Simulation summary

According to DFT-r2SCAN, ZnO in #160 (+3% strain applied along the [0001] axis) has an average Poisson strain of -0.945 %.

According to r2SCAN+D3(BJ), TaPt2S3Se3 in P3m1 (-2.4% uniaxial strain along [1-100]) has an average Poisson strain of 0.944 %.

According to DFT-r2SCAN, kotulskite (PdTe) in #194 (-1.5% strain applied along the [0001] axis) has an average Poisson strain of 0.484 %.

At the DFT-HSE06 level, Y₆WO₁₂ in #148 (-1.2% strain applied along the [0001] axis) shows an average Poisson strain of 0.328 %.

According to DFT-r2SCAN, Na₂Bi₂O₂SSe in #99 (+0.75% strain applied along the [001] axis) has an average Poisson strain of -0.173 %.

According to DFT-r2SCAN, Cs₂PbCl₂At₂ in #139 (+1% strain applied along the [110] axis) has an average Poisson strain of -0.283 %.

According to DFT-r2SCAN, delafossite PdCoO₂ in #166 (+1.5% strain applied along the [11̄00] axis) has an average Poisson strain of -0.366 %.

According to DFT-HSE06, MgZn₄Se₂Te₃ in #119 (+1.2% strain applied along the [001] axis) has an average Poisson strain of -0.424 %.

According to DFT-r2SCAN, SrTe in #194 (-1.2% strain applied along the [112̄0] axis) has an average Poisson strain of 0.313 %.

At the DFT-r2SCAN level, Ti₈Fe₂ZnCd in #139 (+0.75% strain applied along the [001] axis) shows an average Poisson strain of -0.240 %.

According to HSE06+D3, gamma-GaSe in #160 (+0.8% strain applied along the [112̄0] axis) has an average Poisson strain of -0.094 %.

At the DFT-r2SCAN level, chalcopyrite CdGeAs₂ (+1.5% strain applied along the [110] axis) shows an average Poisson strain of -0.450 %.

According to DFT-r2SCAN, Li₂Hg₂PSb in #160 (-1% strain applied along the [11̄00] axis) has an average Poisson strain of 0.297 %.

According to DFT-HSE06, 4H-ZnS in P63mc (+0.5% uniaxial strain along [0001]) has an average Poisson strain of -0.127 %.

According to r2SCAN+D3(BJ), ZrSHCl in #160 (-1.2% strain applied along the [11̄00] axis) has an average Poisson strain of 0.248 %.

At the DFT-r2SCAN level, SrSbBiO₆ in #149 (+1.5% strain applied along the [112̄0] axis) shows an average Poisson strain of -0.554 %.

According to DFT-r2SCAN, wurtzite AlN in P63mc (+0.5% uniaxial strain along [0001]) has an average Poisson strain of -0.094 %.

According to HSE06+D3, 1T-HfSe₂ (-0.8% strain applied along the [11̄00] axis) has an average Poisson strain of 0.135 %.

According to DFT-r2SCAN, chalcopyrite CuBS₂ (-1% strain applied along the [110] axis) has an average Poisson strain of 0.252 %.

According to DFT-r2SCAN, MgCa₂F₆ in #162 (-1.5% strain applied along the [0001] axis) has an average Poisson strain of 0.438 %.

At the DFT-HSE06 level, K3TaSeTe3 in R3m (+0.8% uniaxial strain along [1-100]) shows an average Poisson strain of -0.438 %.

According to DFT-r2SCAN, Sc3GaAlN5 in R3m (+1.5% uniaxial strain along [0001]) has an average Poisson strain of -0.360 %.

According to DFT-r2SCAN, BeZnTe2 in P-4m2 (-0.8% uniaxial strain along [110]) has an average Poisson strain of 0.262 %.

At the DFT-HSE06 level, AlPbO₃ in #162 (-0.5% strain applied along the [112̄0] axis) shows an average Poisson strain of 0.116 %.

According to DFT-r2SCAN, HfSiC₂ in #156 (+0.5% strain applied along the [0001] axis) has an average Poisson strain of -0.156 %.

At the DFT-r2SCAN level, Ge₃C in #160 (-0.75% strain applied along the [112̄0] axis) shows an average Poisson strain of 0.168 %.

According to DFT-r2SCAN, Sn₄SSe₃ in #166 (-1.2% strain applied along the [11̄00] axis) has an average Poisson strain of 0.379 %.

According to DFT-r2SCAN, ScAlCO in #186 (+1.6% strain applied along the [11̄00] axis) has an average Poisson strain of -0.309 %.

According to DFT-r2SCAN, Sc₂Co₃Ga in #166 (+0.5% strain applied along the [11̄00] axis) has an average Poisson strain of -0.144 %.

According to DFT-r2SCAN, Ga2Se2Te in I41md (+0.5% uniaxial strain along [001]) has an average Poisson strain of -0.080 %.

According to DFT-r2SCAN, Zr4CdGa in I422 (+2% uniaxial strain along [110]) has an average Poisson strain of -0.685 %.

According to DFT-r2SCAN, CsYHgF6 in P312 (-1% uniaxial strain along [0001]) has an average Poisson strain of 0.195 %.